With AMSET without the carriers' screening of phonons (r²SCAN's bands fitted to HSE06's, with spin-orbit coupling), we obtain for La$_2$MgPtO$_6$ in P2$_1$/c, no. 14 an n-type carrier mobility at 900 K computed with AMSET of 1 cm2/V·s, an n-type PF_max at 900 K calculated with AMSET of 2.4 μW/(cm K²), a thermoelectric power from AMSET for 10¹⁹ electrons/cm³ at 900 K of -560 μV/K, a zT_max (n-type, 900 K, assumed κ$_{lat}$) of 0.20, an electron drift mobility along the second-best axis at T = 900 K from AMSET of 1 cm2/V·s and a polar optical phonon scattering rate of electrons in the pure crystal at 900 K of 1059.9 per ps.

Calculations on Ga$_4$Se$_3$S in P6$_3$mc, no. 186 with AMSET without the carriers' screening of phonons (r²SCAN's bands fitted to HSE06's, with spin-orbit coupling) yield an n-type carrier mobility at 900 K computed with AMSET of 26 cm2/V·s, an n-type PF_max at 900 K calculated with AMSET of 29.4 μW/(cm K²), a thermoelectric power from AMSET for 10¹⁹ electrons/cm³ at 900 K of -466 μV/K, a zT_max (n-type, 900 K, assumed κ$_{lat}$) of 1.30, an electron drift mobility along the second-best axis at T = 900 K from AMSET of 30 cm2/V·s and a polar optical phonon scattering rate of electrons in the pure crystal at 900 K of 126.5 per ps.

Calculations on pyrite-type MgSe$_2$ in Pa-3, no. 205 with AMSET without the carriers' screening of phonons (r²SCAN's bands fitted to HSE06's, with spin-orbit coupling) yield an n-type carrier mobility at 900 K computed with AMSET of 6 cm2/V·s, an n-type PF_max at 900 K calculated with AMSET of 15.6 μW/(cm K²), a thermoelectric power from AMSET for 10¹⁹ electrons/cm³ at 900 K of -544 μV/K, a zT_max (n-type, 900 K, assumed κ$_{lat}$) of 1.00, an electron drift mobility along the second-best axis at T = 900 K from AMSET of 6 cm2/V·s and a polar optical phonon scattering rate of electrons in the pure crystal at 900 K of 293.6 per ps.

Calculations on Y2Te3 in Fddd with AMSET without the carriers' screening of phonons (r²SCAN's bands fitted to HSE06's, with spin-orbit coupling) yield an n-type carrier mobility at 900 K computed with AMSET of 18 cm2/V·s, an n-type PF_max at 900 K calculated with AMSET of 16.0 μW/(cm K²), a thermoelectric power from AMSET for 10¹⁹ electrons/cm³ at 900 K of -422 μV/K, a zT_max (n-type, 900 K, assumed κ$_{lat}$) of 0.88, an electron drift mobility along the second-best axis at T = 900 K from AMSET of 18 cm2/V·s and a polar optical phonon scattering rate of electrons in the pure crystal at 900 K of 251.3 per ps.

With AMSET without the carriers' screening of phonons (r²SCAN's bands fitted to HSE06's, with spin-orbit coupling), we obtain for defect chalcopyrite CdIn$_2$Te$_4$ in I-4, no. 82 an n-type carrier mobility at 900 K computed with AMSET of 53 cm2/V·s, an n-type PF_max at 900 K calculated with AMSET of 18.5 μW/(cm K²), a thermoelectric power from AMSET for 10¹⁹ electrons/cm³ at 900 K of -314 μV/K, a zT_max (n-type, 900 K, assumed κ$_{lat}$) of 0.66, an electron drift mobility along the second-best axis at T = 900 K from AMSET of 62 cm2/V·s and a polar optical phonon scattering rate of electrons in the pure crystal at 900 K of 110.1 per ps.

With AMSET without the carriers' screening of phonons (r²SCAN's bands fitted to HSE06's, with spin-orbit coupling), we obtain for 1T-GeS$_2$ an n-type carrier mobility at 900 K computed with AMSET of 19 cm2/V·s, an n-type PF_max at 900 K calculated with AMSET of 29.4 μW/(cm K²), a thermoelectric power from AMSET for 10¹⁹ electrons/cm³ at 900 K of -474 μV/K, a zT_max (n-type, 900 K, assumed κ$_{lat}$) of 1.31, an electron drift mobility along the second-best axis at T = 900 K from AMSET of 25 cm2/V·s and a polar optical phonon scattering rate of electrons in the pure crystal at 900 K of 206.3 per ps.

Calculations on Mg$_2$HgZn$_2$Se$_5$ in C2, no. 5 (temperature: 900, bands: hse06, carriers: electrons, doping: 19) with AMSET without the carriers' screening of phonons (r²SCAN's bands fitted to HSE06's, with spin-orbit coupling) yield an n-type carrier mobility at 900 K computed with AMSET of 45 cm2/V·s, an electron drift mobility along the second-best axis at T = 900 K from AMSET of 46 cm2/V·s, a Fröhlich scattering fraction for electrons in the impurity-free crystal at 900 K of 97 %, a polar optical phonon scattering rate of electrons in the pure crystal at 900 K of 189.9 per ps, an electron mobility at n = 10¹⁹ cm⁻³ and 900 K (AMSET) of 40 cm2/V·s and an n-type electrical conductivity from AMSET at a carrier density of 10¹⁹ cm⁻³ and T = 900 K of 65 S/cm.

With AMSET without the carriers' screening of phonons (r²SCAN's bands fitted to HSE06's, with spin-orbit coupling), we obtain for InGeO$_3$ in P-31m, no. 162 an n-type carrier mobility at 900 K computed with AMSET of 20 cm2/V·s, an n-type PF_max at 900 K calculated with AMSET of 2.7 μW/(cm K²), a thermoelectric power from AMSET for 10¹⁹ electrons/cm³ at 900 K of -259 μV/K, a zT_max (n-type, 900 K, assumed κ$_{lat}$) of 0.20, an electron drift mobility along the second-best axis at T = 900 K from AMSET of 18 cm2/V·s and a polar optical phonon scattering rate of electrons in the pure crystal at 900 K of 294.0 per ps.

With AMSET without the carriers' screening of phonons (r²SCAN's bands fitted to HSE06's, without spin-orbit coupling), we obtain for Ba$_3$Mo$_2$O$_9$ in R-3c, no. 167 (temperature: 900, bands: hse06, carriers: electrons, doping: 19) an n-type carrier mobility at 900 K computed with AMSET of 0.0 cm2/V·s, an electron drift mobility along the second-best axis at T = 900 K from AMSET of 0.0 cm2/V·s, a Fröhlich scattering fraction for electrons in the impurity-free crystal at 900 K of 98 %, a polar optical phonon scattering rate of electrons in the pure crystal at 900 K of 1513.2 per ps, an electron mobility at n = 10¹⁹ cm⁻³ and 900 K (AMSET) of 0.0 cm2/V·s and an n-type electrical conductivity from AMSET at a carrier density of 10¹⁹ cm⁻³ and T = 900 K of 0.00 S/cm.

With AMSET without the carriers' screening of phonons (r²SCAN's bands fitted to HSE06's, with spin-orbit coupling), we obtain for LiZn$_2$F$_5$ in C2/c, no. 15 (temperature: 900, bands: hse06, carriers: electrons, doping: 19) an n-type carrier mobility at 900 K computed with AMSET of 3 cm2/V·s, an electron drift mobility along the second-best axis at T = 900 K from AMSET of 3 cm2/V·s, a Fröhlich scattering fraction for electrons in the impurity-free crystal at 900 K of 99 %, a polar optical phonon scattering rate of electrons in the pure crystal at 900 K of 1049.9 per ps, an electron mobility at n = 10¹⁹ cm⁻³ and 900 K (AMSET) of 3 cm2/V·s and an n-type electrical conductivity from AMSET at a carrier density of 10¹⁹ cm⁻³ and T = 900 K of 4 S/cm.

With AMSET without the carriers' screening of phonons (r²SCAN's bands fitted to HSE06's, with spin-orbit coupling), we obtain for La$_2$GeCl$_2$ in P-3m1, no. 164 (temperature: 900, bands: hse06, carriers: electrons, doping: 19) an n-type carrier mobility at 900 K computed with AMSET of 15 cm2/V·s, an electron drift mobility along the second-best axis at T = 900 K from AMSET of 18 cm2/V·s, a Fröhlich scattering fraction for electrons in the impurity-free crystal at 900 K of 97 %, a polar optical phonon scattering rate of electrons in the pure crystal at 900 K of 273.9 per ps, an electron mobility at n = 10¹⁹ cm⁻³ and 900 K (AMSET) of 14 cm2/V·s and an n-type electrical conductivity from AMSET at a carrier density of 10¹⁹ cm⁻³ and T = 900 K of 24 S/cm.

With AMSET without the carriers' screening of phonons (r²SCAN's bands fitted to HSE06's, with spin-orbit coupling), we obtain for BiScO4 in P2/c an n-type carrier mobility at 900 K computed with AMSET of 9 cm2/V·s, an n-type PF_max at 900 K calculated with AMSET of 3.8 μW/(cm K²), a thermoelectric power from AMSET for 10¹⁹ electrons/cm³ at 900 K of -340 μV/K, a zT_max (n-type, 900 K, assumed κ$_{lat}$) of 0.25, an electron drift mobility along the second-best axis at T = 900 K from AMSET of 10 cm2/V·s and a polar optical phonon scattering rate of electrons in the pure crystal at 900 K of 356.0 per ps.